DFT results

With r2SCAN+rVV10, we obtain for the reaction O-H* + Ta(NtBu)(NMe2)3 → O-Ta(NtBu)(NMe2)2* + HNMe2 (Ta(NtBu)(NMe2)3 = (tert-butylimido)tris(dimethylamido)tantalum) on amorphous SiO2 film surface with an areal OH density of 4.1/nm² (1.45 nm² of surface per supercell) (remark: one patch of a glass that a learned potential made; the saddle may be that of another motion; the slab has a lower form) a H–N separation at the saddle point for the bond that forms of 1.07 angstrom, a Ta–O separation at the saddle point for the bond that forms of 3.28 angstrom, an O–H separation at the saddle point for the bond that breaks of 1.55 angstrom, a Ta–N separation at the saddle point for the bond that breaks of 2.21 angstrom, a lower bound on the imaginary frequency of the transition state of 35 1/cm and a ZPE correction to ETS (reference: separated reactants) of 0.12 eV.
With r2SCAN+rVV10, we obtain for the reaction O-H* + Zr(NMe2)4 → O-Zr(NMe2)3* + HNMe2 (first ligand exchange) on hydroxylated wurtzite ZnO(0001), with 5.6 bridging OH per nm² (1.08 nm² cell) (remark: other bonds change too; the polar slab has an unscreened field) a R(H-N) in the transition-state geometry, new bond of 1.39 angstrom, a R(Zr-O) in the transition-state geometry, new bond of 2.10 angstrom, a R(O-H) in the transition-state geometry, bond broken of 1.15 angstrom, a R(Zr-N) in the transition-state geometry, bond broken of 2.35 angstrom and a lower bound on the imaginary frequency of the transition state of 828 1/cm.
Calculations on the reaction N-Hf(NEtMe)3* + NH3 + NH3 → N-Hf(NH2)(NEtMe)2* + HNEtMe + NH3 (co-reactant's ligand exchange; following N-H* + Hf(NEtMe)4 → N-Hf(NEtMe)3* + HNEtMe; the grafted Hf is bonded to one NH and one NH2 of the surface) on β-Si3N4(0001) terminated with 6.0 NH2 and 6.0 NH groups per nm² (slab model with a 1.50 nm² lateral cell) with r2SCAN+rVV10 yield a TS bond distance H-N, shorter of the two bonds formed in the reaction of 1.12 angstrom, a distance between H and N at the transition state, the longer of two bonds the reaction forms of 1.44 angstrom, a R(Hf-N) in the transition-state geometry, new bond of 2.27 angstrom, a TS bond length of the shorter of the two N–H bonds that are cleaved of 1.18 angstrom, a TS bond length of the longer of the two N–H bonds that are cleaved of 1.56 angstrom and a R(Hf-N) in the transition-state geometry, bond broken of 2.30 angstrom.
With r2SCAN+rVV10, we obtain for the reaction O-H* + Hf(NMe2)4 → O-Hf(NMe2)3* + HNMe2 (first ligand exchange) on hydroxylated monoclinic HfO2(-111), with 2.3 terminal OH and 2.3 bridging OH per nm² (1.31 nm² cell) a R(H-N) in the transition-state geometry, new bond of 1.40 angstrom, a R(Hf-O) in the transition-state geometry, new bond of 2.12 angstrom, a R(O-H) in the transition-state geometry, bond broken of 1.15 angstrom, a R(Hf-N) in the transition-state geometry, bond broken of 2.29 angstrom and a lower bound on the imaginary frequency of the transition state of 516 1/cm.
With r2SCAN+rVV10, we obtain for the reaction APTES → C9H22NO3Si* + H* (by C-H scission, with the H going to the surface's N; APTES = (3-aminopropyl)triethoxysilane) on bare (100) face of TiN (1.16 nm² of surface per supercell) (remark: crowded by its periodic images) a H–N separation at the saddle point for the bond that forms of 1.28 angstrom, a C–H separation at the saddle point for the bond that breaks of 1.63 angstrom and a lower bound on the imaginary frequency of the transition state of 1365 1/cm.